DFT results

With r2SCAN, we obtain for a (201)-oriented Ho₅CuS₄ surface in C2/m, no. 12 an E_surf of 1.00 J/m^2.
With r2SCAN, we obtain for a (111)-oriented antiperovskite Tm₃InN surface an E_surf of 1.56 J/m^2.